Within transition-state theory with Eckart tunneling on ωB97M-V//ωB97X-D3(BJ), the gas-phase ligand exchange WBr5 + TiCl4 → WBr4Cl + TiBrCl3 (remark: not checked against measurements; overstated, as the saddle lies below the reactants; strong spin-orbit coupling is left out) is found to have a log10 of the reaction probability per collision (100 °C, high-pressure limit) of -4.8, a log10 of the reaction probability per collision (200 °C, high-pressure limit) of -5.2, a log10 of the reaction probability per collision (300 °C, high-pressure limit) of -5.4 and a log10 of the reaction probability per collision (400 °C, high-pressure limit) of -5.6.

the gas-phase addition Mo((CH3)3CN)2Cl2 + HI → Mo((CH3)3CNH)((CH3)3CN)Cl2I was studied in transition-state theory with Eckart tunneling on ωB97M-V//ωB97X-D3(BJ) (remark: not checked against measurements; may be far slower at low pressure), where its log10 of the reaction probability per collision (100 °C, high-pressure limit) equals -6.3, its log10 of the reaction probability per collision (200 °C, high-pressure limit) equals -5.9, its log10 of the reaction probability per collision (300 °C, high-pressure limit) equals -5.6 and its log10 of the reaction probability per collision (400 °C, high-pressure limit) equals -5.4.

Within transition-state theory with Eckart tunneling on ωB97M-V//ωB97X-D3(BJ), the vapor-phase ligand metathesis of Ti(CH3)Cl3 with BCl3 giving TiCl4 and BCl2CH3 (remark: not checked against measurements) is found to have a log10 of the reaction probability per collision (100 °C, high-pressure limit) of -17.1, a log10 of the reaction probability per collision (200 °C, high-pressure limit) of -14.8, a log10 of the reaction probability per collision (300 °C, high-pressure limit) of -13.3 and a log10 of the reaction probability per collision (400 °C, high-pressure limit) of -12.2.

the gas-phase oxidative addition Cu(hfac) + SiH2Cl2 → Cu(SiH2Cl)(hfac)Cl (hfac: hexafluoroacetylacetonate) was studied in transition-state theory with Eckart tunneling on ωB97M-V//ωB97X-D3(BJ) (remark: this method missed its lab check on rates; needs a change of spin, so may be far slower; may be far slower at low pressure; a path in another spin may be far faster), where its log10 of the reaction probability per collision (100 °C, triplet path, high-pressure limit) equals -32.1, its log10 of the reaction probability per collision (200 °C, triplet path, high-pressure limit) equals -26.3, its log10 of the reaction probability per collision (300 °C, triplet path, high-pressure limit) equals -22.6 and its log10 of the reaction probability per collision (400 °C, triplet path, high-pressure limit) equals -19.9.

the gas-phase oxidative addition Ir(EtCp)(CO) + H2O → IrH(EtCp)(OH)(CO) was studied in transition-state theory with Eckart tunneling on ωB97M-V//ωB97X-D3(BJ) (remark: this method missed its lab check on rates; needs a change of spin, so may be far slower; another path, which needs no crossing of spins, may set the rate; overstated, as the saddle lies below the reactants; may be far slower at low pressure; strong spin-orbit coupling is left out), where its log10 of the reaction probability per collision (100 °C, singlet path, high-pressure limit) equals -2.0, its log10 of the reaction probability per collision (200 °C, singlet path, high-pressure limit) equals -2.7, its log10 of the reaction probability per collision (300 °C, singlet path, high-pressure limit) equals -3.2 and its log10 of the reaction probability per collision (400 °C, singlet path, high-pressure limit) equals -3.5.

Within transition-state theory with Eckart tunneling on ωB97M-V//ωB97X-D3(BJ), the gas-phase oxidative addition Pt(CH2CHCH2)2 + HCl → PtH(CH2CHCH2)2Cl (remark: this method missed its lab check on rates; may be far slower at low pressure) is found to have a log10 of the reaction probability per collision (100 °C, high-pressure limit) of -16.4, a log10 of the reaction probability per collision (200 °C, high-pressure limit) of -13.7, a log10 of the reaction probability per collision (300 °C, high-pressure limit) of -11.9 and a log10 of the reaction probability per collision (400 °C, high-pressure limit) of -10.7.

the vapor-phase ligand metathesis of SiBr3CH3 with Al(CH3)3 giving SiBr2(CH3)2 and Al(CH3)2Br was studied in transition-state theory with Eckart tunneling on ωB97M-V//ωB97X-D3(BJ) (remark: not checked against measurements), where its log10 of the reaction probability per collision (100 °C, high-pressure limit) equals -18.0, its log10 of the reaction probability per collision (200 °C, high-pressure limit) equals -15.5, its log10 of the reaction probability per collision (300 °C, high-pressure limit) equals -13.9 and its log10 of the reaction probability per collision (400 °C, high-pressure limit) equals -12.7.

the homogeneous gas-phase protolytic reaction between MoBr4 and N2H4 producing Mo(NH2NH)Br3 and HBr was studied in transition-state theory with Eckart tunneling on ωB97M-V//ωB97X-D3(BJ) (remark: this method missed its lab check on rates; overstated, as the saddle lies below the reactants), where its log10 of the reaction probability per collision (100 °C, high-pressure limit) equals -2.4, its log10 of the reaction probability per collision (200 °C, high-pressure limit) equals -2.9, its log10 of the reaction probability per collision (300 °C, high-pressure limit) equals -3.2 and its log10 of the reaction probability per collision (400 °C, high-pressure limit) equals -3.3.

Within transition-state theory with Eckart tunneling on ωB97M-V//ωB97X-D3(BJ), the homogeneous gas-phase protolytic reaction between GeCl3NH2 and NH3 producing GeCl2(NH2)2 and HCl (remark: this method missed its lab check on rates) is found to have a log10 of the reaction probability per collision (100 °C, high-pressure limit) of -10.1, a log10 of the reaction probability per collision (200 °C, high-pressure limit) of -9.1, a log10 of the reaction probability per collision (300 °C, high-pressure limit) of -8.4 and a log10 of the reaction probability per collision (400 °C, high-pressure limit) of -7.9.

Within transition-state theory with Eckart tunneling on ωB97M-V//ωB97X-D3(BJ), the gas-phase ligand exchange PtH(CH3)(cod) + SiH4 ⟶ PtH2(cod) + SiH3CH3 (cod: 1,5-cyclooctadiene) (remark: not checked against measurements) is found to have a log10 of the reaction probability per collision (100 °C, high-pressure limit) of -16.7, a log10 of the reaction probability per collision (200 °C, high-pressure limit) of -14.3, a log10 of the reaction probability per collision (300 °C, high-pressure limit) of -12.7 and a log10 of the reaction probability per collision (400 °C, high-pressure limit) of -11.5.

the homogeneous gas-phase protolytic reaction between Ru(OH)2Cl2 and H2O producing Ru(OH)3Cl and HCl was studied in transition-state theory with Eckart tunneling on ωB97M-V//ωB97X-D3(BJ) (remark: this method missed its lab check on rates; overstated, as the saddle lies below the reactants), where its log10 of the reaction probability per collision (100 °C, high-pressure limit) equals -3.7, its log10 of the reaction probability per collision (200 °C, high-pressure limit) equals -3.9, its log10 of the reaction probability per collision (300 °C, high-pressure limit) equals -4.0 and its log10 of the reaction probability per collision (400 °C, high-pressure limit) equals -4.1.

Within transition-state theory with Eckart tunneling on ωB97M-V//ωB97X-D3(BJ), the gas-phase reaction Ru(cyclo[CHCHCHCHN])(EtCp) + C6H5OH → Ru(OC6H5)(cyclo[CHCHCHCHN]) + EtCpH (second reactant: a molecular model of a phenolic hydroxyl; surface modeled: an oxidised carbon mask, or a resist; EtCpH: 1-ethylcyclopentadiene) (remark: not checked against measurements; part of the path wasn't followed, so the barrier may be higher) is found to have a log10 of the reaction probability per collision (100 °C, high-pressure limit) of -32.7, a log10 of the reaction probability per collision (200 °C, high-pressure limit) of -27.1, a log10 of the reaction probability per collision (300 °C, high-pressure limit) of -23.5 and a log10 of the reaction probability per collision (400 °C, high-pressure limit) of -20.9.

Within transition-state theory with Eckart tunneling on ωB97M-V//ωB97X-D3(BJ), the homogeneous gas-phase protolytic reaction between Si(CH3)3(NH2) and NH3 producing Si(CH3)2(NH2)2 and CH4 (remark: this method missed its lab check on rates) is found to have a log10 of the reaction probability per collision (100 °C, high-pressure limit) of -31.9, a log10 of the reaction probability per collision (200 °C, high-pressure limit) of -26.3, a log10 of the reaction probability per collision (300 °C, high-pressure limit) of -22.5 and a log10 of the reaction probability per collision (400 °C, high-pressure limit) of -19.9.